DFT results

hydrogenated amorphous silicon carbonitride (a-SiCN:H, 21 at.% H, Si46N32C26H28 cell), one triplet O2 molecule / transition-state theory on PBE0-D3(BJ) on r2SCAN+rVV10 geometries (remark: not checked against measurements; the glass is a bond-switching model; the search can miss sites where the gas takes an electron or reacts; for the intact gas, which may also react with the glass; may be too low, as a cell with no path isn't counted; uncertain by an order of magnitude or more; a real film may be far more permeable; in some cells another electronic state may be lower) / log10 of the permeation coefficient in mol/(m·s·Pa) (low-pressure limit, 25 °C, median of 3 cells): -38.0 / log10 of the permeation coefficient in mol/(m·s·Pa) (low-pressure limit, 200 °C, median of 3 cells): -29.6 / log10 of the permeation coefficient in mol/(m·s·Pa) (low-pressure limit, 400 °C, median of 3 cells): -25.3
hydrogenated amorphous carbon (a-C:H) with 36% H (modelled as C96H54), one CH4 molecule / transition-state theory on rev-vdW-DF2 on r2SCAN+rVV10 geometries (remark: not checked against measurements; the glass is a bond-switching model; uncertain by an order of magnitude or more; a real film may be far more permeable; in some cells a lower path may be missing) / log10 of the permeation coefficient in mol/(m·s·Pa) (low-pressure limit, 25 °C, median of 5 cells): -59.1 / log10 of the permeation coefficient in mol/(m·s·Pa) (low-pressure limit, 200 °C, median of 5 cells): -42.9 / log10 of the permeation coefficient in mol/(m·s·Pa) (low-pressure limit, 400 °C, median of 5 cells): -34.7